First-principles data

Within PBEsol, MgCaRb2F6 [Fm-3m] is found to have a Poisson's ratio (Voigt–Reuss–Hill average) of 0.262, a longitudinal sound speed in the polycrystalline material of 5.361 km/s, a shear sound speed (polycrystalline) of 3.043 km/s and an elastic-constant Debye temperature TD of 406.4 K.
Within LDA, BiAuCaSr [F-43m] is found to have a lowest q = 0 optical phonon frequency ν_opt (minus sign if imaginary) of 36.78 cm-1.
MoBiN3 [Cmcm] (biaxial ε∥ = -2%, (001) plane) was studied in PBEsol (remark: without LO-TO splitting), where its maximum zone-center phonon frequency (no LO-TO splitting) equals 867 cm-1.
Within PBEsol, SrSe2 [C2/m] is found to have a crystallographic density Dx of 5.027 g/cc, a b of 5.776 angstrom, a c-axis lattice parameter of 5.070 angstrom and an average distance from the Sr site to its 6 nearest neighbors of 3.156 angstrom.
Within TPSS, ZnPd2Cu [Fm-3m] is found to have a density of states within about 0.2 eV of the Fermi energy of 0.170 states/eV per atom and a mean magnitude of the group velocity on the Fermi surface of 9.725 10⁵ m/s.
Within RPA@PBEsol, Ni2PtCo [P4/mmm] (remark: doubtful: it includes the strain energy of another functional's geometry) is found to have an enthalpy of formation of -0.1 eV atom⁻¹.
Within HSE06, AgNa2RbO2 [Pnnm] is found to have a calculated VBM–CBM gap of 3.1 eV.
AuAg2Na3F6 [C2/m] was studied in r2SCAN (remark: without LO-TO splitting), where its maximum zone-center phonon frequency (no LO-TO splitting) equals 516 cm-1.
Within AM05, RhTi2 [I4/mmm] (biaxial ε∥ = -3.6%, (001) plane) is found to have a mean magnitude of the group velocity on the Fermi surface of 4.613 10⁵ m/s, a strain energy per atom of 37.90 meV atom⁻¹ and an average in-plane normal stress (+ tensile, − compressive) of -11.07 GPa.
Within r2SCAN+rVV10, BSF [P21/m] (remark: doubtful: it includes the strain energy of another functional's geometry) is found to have an enthalpy of formation of -1.6 eV atom⁻¹.
Within AFQMC, BeC2 [P42/mnm] is found to have an energy of cohesion of 5.471 eV atom⁻¹.
Within HISS, Al5P2AsBi2 [I-4m2] is found to have a cell volume per atom of 25 Å³ per atom.